Calculated properties

[ωB97M-V/SMD//B3LYP-D4] third transition state in the aqueous cleavage of the Si-H bond of SiF3-H by F⁻ with NH4⁺, 3 further explicit waters, etchant at 1 mol/L, its parts already together, associative path; at this point: Si-H breaks and 3 H transfers: bond order (Wiberg) of the Si–H linkage to the departing fragment = 0.40, IAO partial charge of the central Si = 1.89 e, leaving H atom charge (IAO) = -0.27 e
[ωB97M-V/SMD//B3LYP-D4] second transition state in the aqueous cleavage of the Si-H bond of Si(SiH3)2(OH)-H (a cluster model of silicon) by NH2O⁻, 3 further explicit waters, etchant at 1 mol/L, associative path; at this point: Si-H breaks and 2 H transfers: bond order (Wiberg) of the Si–H linkage to the departing fragment = 0.16, IAO partial charge of the central Si = 1.00 e, leaving H atom charge (IAO) = -0.34 e